First-principles data

Calculations on Nb$_{4}$AlC$_{3}$ MAX phase (2 GPa) with DFT (PBEsol) yield a density of states within about 0.4 eV of the Fermi level of 0.286 states/eV per atom.
Calculations on Nb$_{3}$Te$_{4}$ (P6$_{3}$/m) (-3% uniaxial deformation along [1$\bar{1}$00]) with r2SCAN meta-GGA yield a density of states within about 0.4 eV of the Fermi level of 0.385 states/eV per atom, an energy relative to the unstrained cell of 5.452 meV/atom and a uniaxial stress, positive in tension of -2.099 GPa.
Calculations on MnCoPtPd (Pmm2) (-0.5% uniaxial deformation along [100]) with DFT (PBE) yield a density of states within about 0.4 eV of the Fermi level of 1.040 states/eV per atom, a largest spin moment on one atom of 3.609 μB, an energy relative to the unstrained cell of 0.283 meV/atom and a uniaxial stress, positive in tension of -1.162 GPa.
With r2SCAN meta-GGA, we obtain for Al4HfZrC5 (R3m) (-1% biaxial strain in the (0001) plane) a density of states within about 0.4 eV of the Fermi level of 0.147 states/eV per atom, an energy relative to the unstrained cell of 3.855 meV/atom and a mean in-plane stress, positive in tension of -5.216 GPa.
With r2SCAN meta-GGA, we obtain for MgV$_{2}$O$_{4}$ (I4$_{1}$/amd) ((001)-plane biaxial strain: +1%) a density of states within about 0.4 eV of the Fermi level of 0.478 states/eV per atom.
Calculations on Nb$_{5}$N$_{6}$ (P6$_{3}$/mcm) ((11$\bar{2}$0)-plane biaxial strain: +1%) with DFT (PBEsol) (remark: doubtful) yield a density of states within about 0.4 eV of the Fermi level of 0.291 states/eV per atom.
With GFN1-xTB (tight binding), we obtain for NbWS$_{2}$Se$_{2}$ (P3m1) (remark: doubtful: it relaxed to a cell whose proportions differ from the given one's by over 8%) a density of states within about 0.4 eV of the Fermi level of 0.614 states/eV per atom.
With DFT (PBEsol), we obtain for simple cubic antimony (Pm-3m starting model) (remark: doubtful) a density of states within about 0.4 eV of the Fermi level of 0.494 states/eV per atom.